r2SCAN meta-GGA predicts that the (100) surface of Cu8Si (space group I4/mmm) has a surface energy σ of 1.71 J m-2.

Slack's formula on r2SCAN+rVV10's elastic constants predicts that hexagonal cesium auride oxide (space group P6<sub>3</sub>/mmc) has a lattice thermal conductivity at 300 K from the Slack model of 0.121 W m-1 K-1.

phonons at Γ and the response to a field (r2SCAN+rVV10) predicts that BiAsTe3 (space group P21/m) has an effective polar-mode energy E<sub>po</sub> of 14 meV.

r2SCAN meta-GGA predicts that orthorhombic MgAlCrS<sub>4</sub> (space group Pnma) has a bulk modulus K of 72 GPa.

optB86b-vdW predicts that PNF2 (space group Cmc21) has a crystal density of 2.50 g/cm³ and an energy relative to the most stable decomposition products of -79 meV atom⁻¹. In experiments on PNF2 (monoclinic, P21/c), the density is 2.239 g/cm³ (293 K).

G₀W₀@r2SCAN gives chalcopyrite magnesium germanium arsenide a calculated difference between the direct and fundamental G0W0 band gaps without excitonic effects of 0.00 eV.

isotropic Eliashberg theory in r2SCAN predicts that Zr5Si3N (space group P63/mcm) has a superconducting critical temperature T<sub>c</sub> (isotropic Migdal–Eliashberg, r2SCAN, with any spin–orbit coupling correction) of 0.5 K.

r2SCAN+rVV10 predicts that rhombohedral Ca<sub>4</sub>PdO<sub>6</sub> (space group R-3c) has a bulk modulus K of 124 GPa.

r2SCAN+rVV10 predicts that tetragonal GaSb<sub>2</sub>Te (space group P4/mmm) has a crystal density of 6.71 g/cm³, an energy relative to the most stable decomposition products of 163 meV atom⁻¹, an energy of cohesion of 2.83 eV per atom and a N(E<sub>F</sub>) of 0.52 per eV per atom.

r2SCAN with the gap of HSE06, with independent particles gives tetragonal Mg<sub>5</sub>SeS<sub>4</sub> (space group I4/mmm) (gap: own, wavelength: 2000, height: 400) a maximum refractive index over all polarization directions at a wavelength of 2000 nm of 2.27.

Boltzmann equation in r2SCAN+U gives Mn3O4 (space group I41/amd) (remark: without scattering by spins) a lattice thermal conductivity anisotropy κ<sub>max</sub>/κ<sub>min</sub> at 300 K (r2SCAN+U, BTE) of 1.86, a r2SCAN+U BTE phonon thermal conductivity κ<sub>ph</sub> in the direction of poorest heat conduction at 300 K of 8.44 W m-1 K-1 and a mean phonon thermal conductivity κ<sub>ph</sub> at 300 K calculated using r2SCAN with a Hubbard U correction of 13.27 W m-1 K-1. Measurements on it find a thermal conductivity of 7.23 W/(m K) (ceramic, 310.9 K, bulk density 4.21 g/cm3, not fully dense).

r2SCAN+rVV10 gives Cu2GeTe2Se (space group Imm2) a net spin moment of 0.00 μB/atom.

r2SCAN meta-GGA predicts that Ti4CN3 (space group I4/mmm) has a formation enthalpy of -1.73 eV per atom.

r2SCAN meta-GGA predicts that trigonal SrZn<sub>4</sub>O<sub>5</sub> (space group P3m1) has a formation enthalpy of -1.75 eV per atom.

DFT (PBEsol) predicts that a rhombohedral Y<sub>3</sub>Rh<sub>4</sub>Hg(01-15) slab (space group R-3m) has a work function Φ of 3.44 eV.

HSE06, on the structure from r2SCAN gives hexagonal Ca<sub>3</sub>GaN<sub>3</sub> (space group P6<sub>3</sub>/m) an ε<sub>∞</sub> (HSE06) of 5.29.